DFT results

| Formula | Space group | Theory | Mean distance from the P site to its 5 nearest neighbours [Å] |
|---|---|---|---|
| ScTaP₂Cl₂ | #10 | PBE+D3(BJ) | 2.818 |
| TaNb₂PO₁₀ | #6 | r²SCAN | 1.712 |